r2SCAN+rVV10 predicts that Ba₂SbBr (space group R3̄m, no. 166) has a net magnetic moment μ of 0.00 μB/atom.
r²SCAN gives Zr3Mo2Ga3B (space group P63/mcm) a net magnetic moment μ of 0.00 μB/atom.